Simulation summary

We ran GGA-PBE on Al4Te3 [R-3m] and found that its ΔEf is -0.12 eV atom⁻¹.